First-principles data

Calculations on an added Si atom (bonded to 4 Si at 2.15 to 2.16 Å; 6.4 Å into the 4H-SiC from the interface at the Si face (0001) of 4H-SiC) at Si on C's site (charge 0; 6.4 Å into the 4H-SiC from the interface at the Si face (0001) of 4H-SiC) in a stack of SiO₂ on the polar planes of SiC (4H polytype) with HSE06 (remark: one small model of the interface) yield a ground-state IAO charge of Si of -0.25 e. Calculations on the reaction Ir(Cp)* + O* → Ir(cyclo[CCHCHCHCH])* + OH* on Ir(111) with rev-vdW-DF2 (remark: this method puts whole depositions too far uphill) yield a reaction energy with each species adsorbed separately of 0.88 eV. Calculations on gaseous ReMe⁻ (sextet, anion of: methylrhenium) with ωB97X-D3(BJ) yield a zero-point vibrational energy (ZPVE) of 0.899 eV, a lowest vibrational frequency in the harmonic approximation of 423 cm⁻¹ and a highest harmonic vibrational frequency of 3045 cm⁻¹. Calculations on the reaction O-H* + HfCl4 → O-HfCl3* + HCl at a full inhibitor layer of trimethoxy(propyl)silane (bound by Si(nPr)(OMe)3 + H* → SiC5H13O2* + CH4O; 2.8 per nm²), less one molecule per cell, on a-SiO₂ with a surface OH coverage of 4.1 per nm² (1.45 nm² cell) with r2SCAN+rVV10 (remark: not checked against measurements; one patch of a glass that a learned potential made; the separated products may be too high; the slab has a lower form) yield a ΔE, separated reactants → separated products of -0.79 eV. With r²SCAN, we obtain for an added hydrogen atom in amorphous Ti₃₅Al₁₅N₅₀ (in one cell, at the highest saddle of the easiest endless path, with nearby atoms N 1.28, Ti 1.88, Ti 1.92, Ti 2.02 Å away) (remark: a learned potential made the glass) a Bader atomic charge q(H) of -0.07 e, an approximate volume change per added H atom of 2.1 Å3, a change in the cell's magnetic moment on adding H of -2.05 μB and a maximum host-atom displacement (N atom) of 0.22 Å. Calculations on layered hexagonal (held flat) GaN with In on 33.3% of the cation sites (clamped to the wurtzite phase's (0001) plane at -1% biaxial strain, one quasi-random Ga32In16N48 cell) with r2SCAN+rVV10 yield a cell volume normalised by the number of cation sites of 25.06 Å3, a c/a lattice parameter ratio of 1.666 and a mean biaxial stress (tension positive) of -18.9 GPa. With RPBE on rescaled rev-vdW-DF2 geometries, we obtain for Sb in place of one Si atom 5.1 Å below the Si-terminated PtSi(011) surface (axes b < a < c) (remark: the same calculation in rev-vdW-DF2 missed its lab check on pure metals) a reaction energy of Sb-for-Si substitution by SbH₃ gas, with 3/2 H₂(g) and solid Si as by-products of 0.53 eV. With HSE06-D3(BJ)//r2SCAN+rVV10, we obtain for the reaction Al* + 3 F* + 3 CH4(g) → Al vacancy + Al(CH3)3(g) + 3 HF(g) at a top Al atom (originally bonded to 5 F) on α-AlF₃(011̄2) (CN = 5 site) (1.92 nm² cell) (remark: r2SCAN+rVV10 missed its lab check on which materials etch) an overall reaction energy per atom removed of 10.81 eV. With HSE06//r2SCAN+rVV10, we obtain for the removal of one surface atom as SiCl(g) on Si(100)-(2×1), with one H on each dimer atom, after replacing 1.7 H per nm² by Cl (1.18 nm² cell) (remark: not checked against measurements; an upper bound) an energy required for removal at the least strongly held site found, any ligands being taken from the surface of 6.11 eV. With transition-state theory on r2SCAN+rVV10, we obtain for the reaction O-H* + Ru(EtCp)2 → O-Ru(EtCp)* + EtCpH (Ru(EtCp)2 = bis(ethylcyclopentadienyl)ruthenium) at a full inhibitor layer of butanethiol (bound by BuSH + OH* → C4H9S* + H2O; 5.2 per nm²), less one molecule per cell, on a-InGaZnO₄ with a surface OH coverage of 6.9 per nm² (1.16 nm² cell, gas at 10 Pa) (remark: not checked against measurements; a higher saddle may lie on the way; a lower path may exist; a spectator ligand has slipped on or left its metal; one patch of a glass that a learned potential made; the reference layer relaxed to a lower form; the slab has a lower form; with estimated vibrations) an Arrhenius parameter E_a for the rate constant from the adsorbed state at 250 °C of 4.19 eV, a lg(A/s⁻¹) for the forward reaction of the adsorbed reactant, T = 250 °C of 12.7, a decadic logarithm of the rate coefficient in s⁻¹ for reaction out of the adsorbed state at 250 °C of -27.7, a log10 of the rate constant of the reverse reaction in s⁻¹ at 250 °C of 10.0 and a lg of the reactive collision probability at the surface at 250 °C of -40.3. Calculations on RuP₃ (space group P1̄) with rev-vdW-DF2 (remark: not checked against measurements) yield a heat of formation at 298 K from solid ruthenium and black phosphorus, with harmonic phonons of -0.538 eV/atom. With r²SCAN, we obtain for an In atom (bonded to 5 O; 3.57 Å from the defect) at an O vacancy (charge 0; the missing O was bonded to 3 In and 1 Zn; nearest metals In at 1.7 Å, In at 1.8 Å, In at 2.7 Å, Zn at 2.7 Å and In at 3.6 Å) in amorphous InGaZnO_x (In/Ga/Zn molar ratio 5/1/3) (remark: such values missed their lab check, which had only other elements; a learned potential made the glass) a ¹¹⁵In NMR quadrupolar coupling parameter C_Q of -288 MHz and an electric field gradient asymmetry parameter of 0.47. With r2SCAN-D4//ωB97X-D3(BJ), we obtain for gaseous Ru(acac) (name: (acetylacetonato)ruthenium) (remark: not checked against measurements; a ground state's spin is unsure) a vertical IE of 6.45 eV, an ionization energy (adiabatic) of 6.38 eV, an electron affinity at the fixed neutral geometry of 0.54 eV and an adiabatic electron affinity (AEA) of 0.81 eV. With transition-state theory on PBE0-D3(BJ), we obtain for the gas-phase reaction SeHBr → Se + HBr (remark: not checked against measurements; the products need a change of spin) a common logarithm of the unimolecular rate coefficient in the high-pressure limit (s⁻¹), 200 °C of -9.0, a common logarithm of the unimolecular rate coefficient in the high-pressure limit (s⁻¹), 300 °C of -5.0 and a common logarithm of the unimolecular rate coefficient in the high-pressure limit (s⁻¹), 400 °C of -2.3. With harmonic transition-state theory on RPBE//rev-vdW-DF2, we obtain for the reaction CH3N* → CH3* + N* on Si-terminated MnP-type RhSi(011) (axes b < a < c) a decadic logarithm of the forward rate coefficient in s⁻¹ at 200 °C of -10.9, a decadic logarithm of the forward rate coefficient in s⁻¹ at 300 °C of -6.7, a decadic logarithm of the forward rate coefficient in s⁻¹ at 400 °C of -3.8 and a log10 k_b (s⁻¹ per site, unit coverages) at 300 °C of -8.8. With PBE0-D3(BJ), we obtain for the gas-phase reaction Pd(allyl)(hfac) → Pd(hfac) + allyl (hfac: hexafluoroacetylacetonato) a length of the Pd-C bond to the dissociating ligand before dissociation of 2.091 Å, a total Wiberg-Mayer bond order to the dissociating ligand of 1.38, a QTAIM charge of the leaving ligand in the reactant of 0.08 e and a bond snapping energy (electronic, unrelaxed fragments) of 344 kJ mol⁻¹.